Ge1 Sb1 Te1 (#52) was studied in r²SCAN+rVV10 shifted to the HSE06 gap, where its theoretical E_onset − E_g equals 0.12 eV, its photon energy at which the direct absorption coefficient reaches 10 μm⁻¹ equals 1.69 eV, its absorption coefficient at 589 nm from direct transitions equals 20 per μm and its ideal PCE at 0.5 μm absorber thickness (direct transitions only) equals 29.0 %.

Within r²SCAN shifted to the HSE06 gap, CoPaNpS4 (P-1) is found to have a theoretical E_onset − E_g of 0.23 eV, a photon energy at which the direct absorption coefficient reaches 10 μm⁻¹ of 1.20 eV, an absorption coefficient at 589 nm from direct transitions of 30 per μm and an ideal PCE at 0.5 μm absorber thickness (direct transitions only) of 24.7 %.

Within r²SCAN, Hf2 Sb1 Zr1 (#63) is found to have an abs. cross section per particle volume (small sphere in water, 400–700 nm) of 16 μm²/μm³ and an abs. cross section per particle volume (small sphere in water, 700–1350 nm) of 5.7 μm²/μm³.

Within r²SCAN, Al2 Cu8 Ge1 (#12) is found to have a Fermi-level density of states of 0.26 per eV per atom.

Within r²SCAN, F1 Ge3 La5 (#140) is found to have an E_f of -1.36 eV per atom.

Within r²SCAN, Ag2 C2 O5 (#1) is found to have a compression modulus of 46 GPa.

KPt(PO4)2 (P-3) was studied in r²SCAN, where its site-projected magnetic moment of Pt equals 0.23 Bohr magnetons.

Within r²SCAN, Ag2 Au1 Zn8 (#12) is found to have a CIE 1976 lightness of 89, a CIELAB a* of 0.00, a yellowness (b*) of -1 and a C* (CIELAB color) of 1.

Within r²SCAN, Ba2Pd6BSb (R-3m) is found to have a compression modulus of 88 GPa.

Ga1 Ru3 Y2 (#166) was studied in r²SCAN, where its unscreened Drude plasma energy equals 4.09 eV, its lowest principal unscreened plasma frequency equals 3.94 eV, its lowest plasmon energy ħω_pl equals 14.70 eV, its −Re(ε)/Im(ε) at a wavelength of 633 nm equals 0.34, its solar absorptance at zero transmittance equals 36 % and its T_vis of a 10 nm film equals 22 %.

In6 La2 Rh1 Sn2 (#123) was studied in r²SCAN, where its La 5d PDOS per atom integrated over occupied states equals 2.5, its La 5d-band center vs. E_F (occupied states) equals -2.52 eV, its La 4f PDOS per atom integrated over occupied states equals 0.2, its La 4f-band center vs. E_F (occupied states) equals -1.14 eV, its Rh 4d PDOS per atom integrated over occupied states equals 8.4 and its Rh 4d-band center vs. E_F (occupied states) equals -2.46 eV.

Ir2 Sn4 Sr3 (#12) was studied in r²SCAN, where its mean Bader effective charge Q_B of Sr equals 1.36 e, its mean Bader effective charge Q_B of Ir equals -1.30 e and its mean Bader effective charge Q_B of Sn equals -0.37 e.

Within r²SCAN, Ga3 Sr1 Zn2 (#191) is found to have a worst-axis resistivity scaling figure of merit ρ_0 × λ of 10.5 ×10⁻¹⁶ Ω m².

Within r²SCAN, Bi1 Eu1 O6 Ra2 (#148) is found to have a mean Bader effective charge Q_B of Ra of 1.62 e, a mean Bader effective charge Q_B of Eu of 2.06 e, a mean Bader effective charge Q_B of Bi of 2.57 e and a mean Bader effective charge Q_B of O of -1.31 e.

Within r²SCAN+rVV10, Fr2TiAs2 (Ibam) is found to have a formation energy relative to the convex hull of 0.0 meV/atom, a density ρ of 5.61 g/cm³ and a formation energy E_f calculated with spin–orbit coupling (SOC) of -0.787 eV per atom.

Cr1 Si4 Ti1 (#3) was studied in r²SCAN, where its V/N equals 12.8 Å^3/atom.